DFT results

WC predicts that Zn2Sc2Zr in I4/mmm has a D(E) averaged from about 0.2 eV below to about 0.2 eV above EF of 0.951 states/eV per atom. r²SCAN predicts that HfPtPdCu in I-4m2 has a D(E) averaged from about 0.2 eV below to about 0.2 eV above EF of 0.348 states/eV per atom and a mean Fermi speed of 5.796 10⁵ m/s. HSE gives Hf2WTiSi4 in Pmm2 a D(E) averaged from about 0.2 eV below to about 0.2 eV above EF of 0.395 states/eV per atom. DFT-LDA gives Hf3NbCN3 in I4mm a D(E) averaged from about 0.2 eV below to about 0.2 eV above EF of 0.274 states/eV per atom. HSE predicts that Sr2PtZn3 in R-3m has a D(E) averaged from about 0.2 eV below to about 0.2 eV above EF of 0.509 states/eV per atom. HSE predicts that LaAu3B in Pm-3m has a D(E) averaged from about 0.2 eV below to about 0.2 eV above EF of 0.374 states/eV per atom, a Voigt–Reuss–Hill shear modulus of 17.22 GPa, a Young's modulus E in the Hill approximation of 49.29 GPa, a single-crystal elastic constant C11 of 179.9 GPa, a single-crystal elastic constant C12 of 88.29 GPa and a single-crystal elastic constant C44 of 7.68 GPa. r²SCAN gives Mg2Ni3As in R-3m a D(E) averaged from about 0.2 eV below to about 0.2 eV above EF of 0.514 states/eV per atom, an unscreened plasma energy averaged over polarisation directions of 4.977 eV, an intraband plasma frequency ωp (E ∥ ab) of 3.522 eV, a Drude plasma frequency for light polarized along c of 7.035 eV, an orientation-averaged ρλ product of 11.04 10⁻¹⁶ Ω m² and a ρλ perpendicular to the c-axis of 18.45 10⁻¹⁶ Ω m². r2SCAN+SOC predicts that BaZnIn in C2/m has a D(E) averaged from about 0.2 eV below to about 0.2 eV above EF of 0.738 states/eV per atom.